Computed values

r2SCAN+rVV10 shifted to the HSE06 gap predicts that NaRbAsH (space group #156) has a refractive index at long wavelengths of 2.16, an electronic permittivity of 4.68, a refractive index at 589 nm of 2.48, a birefringence at long wavelengths of 0.105, a birefringence at 589 nm of 0.316 and an onset of direct absorption at 1 per μm of 1.83 eV. r2SCAN predicts that Ti6NiSn2 (space group P-62m) has a calculated band gap of 0.00 eV. r2SCAN predicts that Al$_3$ZnLa (space group #107) has an electrons per atom (filled shells, Al 3p) of 2.3 and a band centre from the Fermi level (filled shells, Al 3p) of -3.33 eV. r2SCAN+rVV10 predicts that SiH$_2$ (space group #11) has an electron mass (at 10° from a) of 0.73 m_e, an electron mass (along b) of 1.8 m_e and an electron mass (at 10° from the normal to the ab plane) of 2.9 m_e. r2SCAN predicts that NH$_4$ScAs$_2$O$_7$ (space group #14) has an electrons per atom (filled shells, N 2p) of 4.2, a band centre from the valence band top (filled shells, N 2p) of -6.80 eV, an electrons per atom (filled shells, H 1s) of 0.4, a band centre from the valence band top (filled shells, H 1s) of -6.82 eV, an electrons per atom (filled shells, Sc 3d) of 1.1 and a band centre from the valence band top (filled shells, Sc 3d) of -2.73 eV. r2SCAN+U predicts that MoZrGaO$_6$ (space group #102) has an elastic constant (C11) of 292 GPa, an elastic constant (C12) of 190 GPa, an elastic constant (C13) of 164 GPa, an elastic constant (C33) of 401 GPa, an elastic constant (C44) of 99.4 GPa and an elastic constant (C66) of 191 GPa. r2SCAN predicts that Y2MnRu3 (space group P63/mmc) has a unscreened plasma energy of free electrons of 3.45 eV, a least unscreened plasma energy over polarisations of 2.26 eV, a lowest plasmon of 9.45 eV, a plasmonic quality −ε1/ε2 at 633 nm of 0.05, a sunlight absorbed by an opaque piece of 36 % and a daylight through a 10 nm film of 18 %. r2SCAN predicts that Gd2YN3 (space group P-3m1) has a bulk modulus of 163 GPa.